DFT results

With PBE, we obtain for InGa3Al2N6 (P3m1) (+1.5% biaxial strain in the (0001) plane) an ε_zz (z normal to the (0001) plane) of -0.745 %. With PBEsol, we obtain for TaAl2 (P6_222, No. 180) a lowest q = 0 optical phonon frequency ν_opt (minus sign if imaginary) of -63.59 1/cm. With PBE, we obtain for L12 scandium trialuminide an electronic DOS in a window of about ±0.2 eV centered on the Fermi energy of 0.340 states/eV per atom, an average band velocity magnitude at E_F of 6.989 10⁵ m/s, a Drude plasma energy ħω_p averaged over directions of 5.704 eV and an orientationally averaged ρλ figure of merit of 13.30 10⁻¹⁶ Ω m². With r2SCAN, we obtain for Mg3Al4 (C2/m) (+2% biaxial strain in the (001) plane) (remark: doubtful: it includes the strain energy of another functional's geometry) a strain energy of 0.055 meV/atom. With r2SCAN, we obtain for Sr2RuBiO6 (Fm-3m, No. 225) (remark: not the ground state) a maximum spin magnetic moment on a single atom of 2.141 μB. With PBE, we obtain for Mg4As2O9 (P-3c1, No. 165) (-3.6% biaxial strain parallel to (0001), zero out-of-plane strain) a strain energy of 35.11 meV/atom and an average in-plane normal stress (+ tensile, − compressive) of -16.62 GPa. With PBE, we obtain for HfSi2O6 (C2, No. 5) (+1.6% biaxial strain parallel to (001), zero out-of-plane strain) (remark: doubtful) a harmonic mean of the directional hole effective masses of 2.691 mₑ. Calculations on ordered Cd0.5Zn0.5S (R3m, No. 160) with PBEsol (remark: doubtful: the k-mesh, or the interpolation on it, may be too coarse) yield an average high-frequency dielectric constant of 6.302.